Within DFT (PBEsol), aluminum-site tin (site 2 of 3) in rhombohedral Al3 As7 Ga4 (R3m, #160) (1 out of 9) (remark: doubtful: it relaxed to a cell whose proportions differ from the given one's by over 8%) is found to have an energy of substitution of 1.59 eV.
Lithium-site sodium in tetragonal Ga1 Li1 Se2 (P-4m2, #115) (1 out of 8) was studied in MACE-MPA-0 (machine-learned potential), where its energy of substitution equals 0.49 eV.
Indium-site lead in rhombohedral Cu1 In1 S1 Se1 (R3m, #160) (1 out of 7) was studied in DFT (LDA) (remark: doubtful: it includes the strain energy of another functional's geometry), where its energy of substitution equals 1.05 eV.
Tantalum-site bismuth (next to 6 C) in trigonal C1 Mo1 N1 Ta1 (P3m1, #156) (1 out of 8) was studied in DFT (r2SCAN), where its energy of substitution equals 7.23 eV.
Titanium-site tin in monoclinic Hf2 N4 Ti1 Zr1 (P2/m, #10) (1 out of 4) was studied in SCAN (remark: doubtful: it includes the strain energy of another functional's geometry), where its energy of substitution equals 6.92 eV.
Within PBE+D3, selenium-site arsenic in rhombohedral Bi1 Sb1 Se1 Te2 (R3m, #160) (1 out of 7) is found to have an energy of substitution of 1.19 eV.
Ge substituting for P (site 2 of 4) in B2Al3P4As (R3m) (1 in 16) was studied in MACE-MPA-0 (machine-learned potential), where its energy of substitution equals 0.48 eV.
Within DFT (PBE), ruthenium-site iridium (next to 1 Ge, 6 Ru and 6 Si) in rhombohedral ordered RuGe0.25Si0.75 (R3, #146) (1 out of 16) is found to have an energy of substitution of 0.20 eV.
Gallium-site lead in full-Heusler Co2ZrGa (1 out of 8) was studied in DFT (r2SCAN), where its energy of substitution equals 1.46 eV.
Al substituting for Zn in Mg3ZnO4 (Pm-3m) (1 in 8) was studied in r2SCAN+rVV10, where its energy of substitution equals -1.23 eV.
As substituting for Te in CdZn3S3Te (P3m1) (1 in 4) was studied in SevenNet-l3i5 (machine-learned potential), where its energy of substitution equals 0.66 eV.
In substituting for Cd (site 6 of 6) in Cd3SSeTe (P3m1) (1 in 18) was studied in DFT (LDA) (remark: doubtful: it includes the strain energy of another functional's geometry), where its energy of substitution equals 0.58 eV.